Ti₂VCo₃ in No. 164 by DFT-r2SCAN => Im ε_inter at ħω = 3 eV 32, Im ε_inter at ħω = 5 eV 11
Ti₄PdAl in No. 123 by DFT-r2SCAN => unscreened intraband plasma energy 3.97 eV, minimum unscreened plasma energy over polarizations 2.63 eV, lowest plasmon energy 15.70 eV, −ε_1/ε_2 at 633 nm 0.21, percentage of solar radiation absorbed by an opaque slab 40 %, visible transmittance T_vis at a film thickness of 10 nm 20 %
Ba₃Al₂Bi₄ in No. 15 by r²SCAN+rVV10 => stiffness coefficient c46 -4.3 GPa
dichromium trisulfide in No. 167 by DFT-r2SCAN => effective hole mass parallel to the ab plane 1.2 mₑ, c-axis hole effective mass 0.70 mₑ
Ti₄Nb₄Rh in No. 139 by DFT-r2SCAN => DOS at the Fermi level 1.47 per eV per atom
LiNdSn in No. 186 by DFT-r2SCAN => unscreened intraband plasma energy 1.64 eV, minimum unscreened plasma energy over polarizations 1.46 eV, lowest plasmon energy 12.54 eV, percentage of solar radiation absorbed by an opaque slab 54 %, visible transmittance T_vis at a film thickness of 10 nm 33 %, bandwidth of hyperbolic dispersion 0.00 eV
ScZn2Si2 in C2/m by DFT-r2SCAN => Im ε_inter at ħω = 0.5 eV 20, Im ε_inter at ħω = 0.75 eV 28, Im ε_inter at ħω = 1 eV 29, Im ε_inter at ħω = 1.25 eV 27, Im ε_inter at ħω = 1.5 eV 22, Im ε_inter at ħω = 2 eV 18
KCaPuCl₆ in No. 163 by r²SCAN+U => net magnetization 0.56 μB per atom
PuTc2Ge2C in P4/mmm by DFT-r2SCAN => resistivity × MFP, worst axis 25.3 ×10⁻¹⁶ Ω m², transport spin polarization P_t -34 %
YCo2P2 in P-3m1 by DFT-r2SCAN => L* (CIELAB colour) 77, a* value -3, CIELAB b* 10, metric chroma C*_ab 11
C16H16ClMnN2O3 in P21 by r²SCAN+rVV10 => electron effective mass m_n* (density of states) 16 mₑ, N_c at 300 K 1.5e+21 cm^-3, energy difference from the first conduction band to the next with the same spin 0.15 eV, effective hole mass for density of states calculations 18 mₑ, effective valence band density of states (300 K) 1.8e+21 cm^-3, separation of the two highest valence bands in the VBM spin channel 0.39 eV
K₃AuSe₂ in No. 167 by DFT-HSE06 => theoretical band-gap energy 3.14 eV